Calculated properties

YPtAg [Cmcm]; PET-OMat-S (machine-learned potential); heat of formation -0.84 eV/atom
Cs4AuLiAs2 [C2/m, #12]; HSE06 (remark: doubtful: it includes the strain energy of another functional's geometry); heat of formation -0.52 eV/atom